Computed values

dissociation of adsorbed Si2H6 into 2 adsorbed SiH3 on Mo(111)
functional: rev-vdW-DF2
remark: not checked against measurements
ΔEr (each adsorbed species calculated separately): -3.29 eV

LaF3 (0001), ligand transfer F* + Al(CH3)3 → CH3* + AlF(CH3)2, which hands CH3 to a top La atom (originally bonded to 9 F), 1.33 nm² cell
functional: HSE06-D3(BJ)//r2SCAN+rVV10
remark: not checked against measurements; the ligand ends on another atom
energy of reaction between the separated reactants and the separated products: 0.84 eV
product desorption energy: 1.24 eV

methylated amorphous SiO2 with 2.8 Si-CH3/nm² and 1.4 OH/nm² (model of SiOCH), reaction O-H* + TiI4 → O-TiI3* + HI, 1.45 nm² cell
functional: ωB97M-V//r2SCAN+rVV10 with a CCSD(T) cluster correction
remark: not checked against measurements; one patch of a glass that a learned potential made; the slab may have a lower form
reaction energy from the separated reactants to the adsorbed products: -0.82 eV
E(separated products) − E(separated reactants): -0.58 eV
desorption energy of the gaseous by-product: 0.24 eV

reaction NiCp2* + O* → Ni(cyclo[CCHCHCHCH])(Cp)* + OH* on Ni(111)
functional: rev-vdW-DF2
remark: this method puts whole depositions too far uphill
ΔEr (each adsorbed species calculated separately): -1.65 eV

otherwise H-covered Si(001) with a (2×1) reconstruction, reaction SnH3* → SnH* + H2(g) (elimination from an adsorbed fragment; the group's H leaves with one of its own H atoms) at the two atoms of one dimer (Ge-SnH3 and Ge-H), 2.36 nm² cell
functional: rev-vdW-DF2//r2SCAN+rVV10
remark: not checked against measurements; the surface rearranged as it relaxed
ΔE_rxn (separated products): 0.47 eV
reaction energy with products still adsorbed: 0.38 eV
desorption energy of the gaseous product: 0.09 eV

BPSG (Si28B6P4O75 model, Si:B:P = 14:3:2), reaction P=O + NH3 → P(NH2)-OH of one molecule with one P=O bond, at one 1.45 Å bond picked as typical, with the attacked P bonded to O at 1.45, O at 1.56, O at 1.56 and O at 1.58 Å, and the double bond's O to 1 P
functional: r2SCAN+rVV10
remark: this method missed its lab check on reaction energies; the glass is a bond-switching model
ΔEr with respect to the isolated gas molecule and the empty glass host (exothermic if < 0): 0.66 eV

reaction Ni(dmap)2* + H* → Ni(dmap)* + Hdmap* on Al/Ni-terminated NiAl(110), Hdmap: 1-dimethylamino-2-propanol, dmap: 1-dimethylamino-2-propoxide
functional: RPBE//rev-vdW-DF2
remark: this method puts whole depositions too far uphill
ΔEr (each adsorbed species calculated separately): -0.94 eV

cleavage of adsorbed SiN(C(CH3)(NCH3))(CH3) into surface-bound N,N'-dimethylacetamidinate and Si* on the (10-15) face of ruthenium, Me-amd: N,N'-dimethylacetamidinate
functional: RPBE//rev-vdW-DF2
remark: not checked against measurements
ΔEr (each adsorbed species calculated separately): -0.19 eV

CH3N(CH2)CH2C(CH3)(O)O* → CH3N(CH2)CH2* + CH3C(O)O* on Cu(111)
functional: optB88-vdW//rev-vdW-DF2
remark: not checked against measurements
ΔEr (each adsorbed species calculated separately): -0.39 eV

the reaction AlCl4* → AlCl3* + Cl* on Al-terminated RuAl(100)
functional: optB88-vdW//rev-vdW-DF2
remark: this method puts whole depositions too far uphill
ΔEr (each adsorbed species calculated separately): 0.00 eV

bond scission of adsorbed CH3NCH that gives CH3N* and CH* on the Al-terminated (110) surface of Al3Ta
functional: optB88-vdW//rev-vdW-DF2
remark: not checked against measurements
ΔEr (each adsorbed species calculated separately): -0.72 eV

SiH2Cl2* dissociation to SiH2Cl* + Cl* on the Ti5Si3(0001) surface exposing both Si and Ti
functional: optB88-vdW//rev-vdW-DF2
remark: not checked against measurements; the program warned about an electronic state
ΔEr (each adsorbed species calculated separately): -1.67 eV